Calculated properties

TiRhIr in No. 194
functional: DFT-r2SCAN
electrons per atom (filled shells, Ti 3d): 2.8
band centre from the Fermi level (filled shells, Ti 3d): -2.69 eV
electrons per atom (filled shells, Rh 4d): 8.3
band centre from the Fermi level (filled shells, Rh 4d): -3.19 eV
electrons per atom (filled shells, Ir 5d): 8.0
band centre from the Fermi level (filled shells, Ir 5d): -3.26 eV

Na₃RhH₄ in No. 63
functional: DFT-r2SCAN
electrons per atom (filled shells, Rh 4d): 8.7
band centre from the valence band top (filled shells, Rh 4d): -1.22 eV
electrons per atom (filled shells, H 1s): 1.3
band centre from the valence band top (filled shells, H 1s): -3.56 eV

Hf₂RuAu₆ in No. 12
functional: DFT-r2SCAN
mean Bader charge (Hf): 1.85 e
mean Bader charge (Ru): -0.52 e
mean Bader charge (Au): -0.53 e

CsPSeS2 in Immm
functional: r²SCAN+rVV10
nearest neighbours (P–S): 1.98 Å
nearest neighbours (P–Se): 2.31 Å
nearest neighbours (Cs–S): 3.63 Å

SrBeF4 in P21/c
functional: DFT-r2SCAN
bulk modulus: 60 GPa

C₁₄H₃₄N₄O₄ in No. 2
functional: r²SCAN+rVV10
elastic constant (C11): 46.1 GPa
elastic constant (C12): 18.5 GPa
elastic constant (C13): 10.2 GPa
elastic constant (C22): 40.4 GPa
elastic constant (C23): 16.9 GPa
elastic constant (C33): 20.6 GPa

Hg₅I₂ in No. 12
functional: r²SCAN+rVV10
hole mass (along b): 0.41 m_e
hole mass (at 2° from the normal to the ab plane): 0.63 m_e
hole mass (at 2° from a): 0.85 m_e

Sc₆TaO₁₂ in No. 148
functional: DFT-r2SCAN
states at the Fermi level per eV per atom of its element (Sc 3d): 0.043
states at the Fermi level per eV per atom of its element (Ta 5d): 0.030
states at the Fermi level per eV per atom of its element (O 2p): 0.64

Li₄SiSe₄ in No. 63
functional: DFT-r2SCAN
electron density of states mass: 1.0 m_e
effective density of conduction states at 300 K: 2.7e+19 per cm³
distance to the next conduction band: 0.73 eV
hole mass: 1.0 m_e
hole density of states mass: 1.3 m_e
effective density of valence states at 300 K: 3.8e+19 per cm³

ordered MgZr₀.₅Ti₀.₅ in No. 99
functional: DFT-r2SCAN
resistivity times mean free path along worst axis: 39.3 ×10⁻¹⁶ Ω m²
spin polarisation of current: 4 %

Cu2HgGeTe3S in Cm
functional: r²SCAN+rVV10
permittivity at 633 nm (ε1): 8.6
permittivity at 633 nm (ε2): 8.0

MoAl in Fd-3m
functional: DFT-r2SCAN
absorption of a small sphere in water (400 to 700 nm): 14 μm²/μm³
absorption of a small sphere in water (700 to 1350 nm): 3.5 μm²/μm³

C₉H₁₅N₉OZn in No. 9
functional: r²SCAN+rVV10 shifted to the HSE06 gap
refractive index at long wavelengths: 1.64
electronic permittivity: 2.68
refractive index at 589 nm: 1.66
birefringence at long wavelengths: 0.085
birefringence at 589 nm: 0.089
Abbe number: 49

Cu6Zn5Ga in Cmmm
functional: DFT-r2SCAN
wavelength (dip in reflectance): 540 nm
reflectance (dip in reflectance): 45 %

CsCeTeS in No. 187
functional: r²SCAN+rVV10
sizes of spin moments (with spin-orbit coupling, Ce): 1.00 μB

La₇Fe₄C₉ in No. 12
functional: DFT-r2SCAN
electrons per atom (filled shells, C 2p): 3.1
band centre from the Fermi level (filled shells, C 2p): -3.79 eV

Mg3TiAu4 in Pmmm
functional: DFT-r2SCAN
log moment slope with log volume: 0.58
hydrostatic bulk modulus: 102 GPa

dicalcium manganate in No. 55
functional: DFT-HSE06
calculated least direct gap: 3.27 eV

CuAu-I ordered In₀.₅Ga₀.₅As in No. 115
functional: GW (G0W0@r²SCAN)
calculated least direct gap: 0.70 eV
quasiparticle weight at valence top: 0.74
quasiparticle weight at conduction bottom: 0.76
calculated band gap with spin-orbit coupling: 0.60 eV
calculated least direct gap with spin-orbit coupling: 0.60 eV
experiment: In0.5Ga0.5As (alloy): band gap = 0.8 eV (polycrystal, 100 K, direct, n = 5e16 to 2.5e18 cm-3, photoconductivity); In0.5Ga0.5As (alloy, F-43m): band gap = 0.75 eV

CePt₂Sn₂ in No. 129
functional: DFT-r2SCAN
magnetisation: 0.12 T
spin polarisation at Fermi level: 8 %

Al₂GeSe₄ in No. 66
functional: r²SCAN shifted to the HSE06 gap
calculated onset above band gap: 0.22 eV
onset of direct absorption at 10 per μm: 2.59 eV
direct absorption at 589 nm: 0.00 per μm
efficiency of an ideal solar cell 0.5 μm thick by direct absorption: 13.7 %

Ti₂MnCoRh₂Ga₂ in No. 115
functional: DFT-r2SCAN
states at the Fermi level per eV per atom of its element (Ti 3d): 0.47
states at the Fermi level per eV per atom of its element (Mn 3d): 0.74
states at the Fermi level per eV per atom of its element (Co 3d): 0.13
states at the Fermi level per eV per atom of its element (Rh 4d): 0.23
states at the Fermi level per eV per atom of its element (Ga 4s): 0.015
states at the Fermi level per eV per atom of its element (Ga 4p): 0.14

CaCrSi₂O₆ in No. 15
functional: r²SCAN+U
mean Bader charge (Ca): 1.64 e
mean Bader charge (Cr): 1.54 e
mean Bader charge (Si): 3.32 e
mean Bader charge (O): -1.64 e

Y2Pt3CuSn4 in P-4m2
functional: DFT-r2SCAN
resistivity times mean free path along worst axis: 16.2 ×10⁻¹⁶ Ω m²

CrPd₂Pt₈ in No. 12
functional: DFT-r2SCAN
mean Bader charge (Cr): 1.23 e
mean Bader charge (Pd): 0.12 e
mean Bader charge (Pt): -0.18 e

Sr2DyMoO6 in P21/c
functional: r²SCAN+U
bulk over shear modulus: 2.11
longitudinal sound speed: 6.15 km/s
transverse sound speed: 3.31 km/s
mean sound speed: 3.70 km/s
Debye temperature: 458 K
minimum lattice thermal conductivity: 1.2 W/(m K)

K₅TlCl₆ in No. 12
functional: r²SCAN shifted to the HSE06 gap+SOC
onset of direct absorption at 1 per μm: 5.10 eV
calculated onset above band gap: 0.00 eV
onset of direct absorption at 10 per μm: 5.13 eV
direct absorption at 589 nm: 0.00 per μm
efficiency of an ideal solar cell 0.5 μm thick by direct absorption: 0.0 %

Sr₃Zn₂Sb₄ in No. 12
functional: r²SCAN+rVV10
states at the Fermi level per eV per atom of its element (Sr 4d): 0.081
states at the Fermi level per eV per atom of its element (Zn 3d): 0.003
states at the Fermi level per eV per atom of its element (Sb 5s): 0.010
states at the Fermi level per eV per atom of its element (Sb 5p): 0.15

Na₂Pa₂HfSe₆ in No. 12
functional: r²SCAN+rVV10
states at Fermi level with spin-orbit coupling: 0.63 per eV per atom

Sr₆Ca₂Mn₅Fe₃O₂₄ in No. 3
functional: r²SCAN+U
magnetisation: 0.40 T
spin polarisation at Fermi level: 73 %

SrFe₆Ge₆ in No. 191
functional: DFT-r2SCAN
plasma frequency: 1.80 eV
rms Fermi velocity: 2.72 ×10⁵ m/s
resistivity times mean free path: 43.4 ×10⁻¹⁶ Ω m²
lowest plasma frequency: 1.62 eV
highest plasma frequency: 1.88 eV
resistivity times mean free path along best axis: 40.8 ×10⁻¹⁶ Ω m²

RbAgI₄ in No. 12
functional: r²SCAN+rVV10
electron mass (at 2° from [101]): 0.19 m_e
electron mass (along b): 4.9 m_e
electron mass (at 12° from [10−1]): 6.6 m_e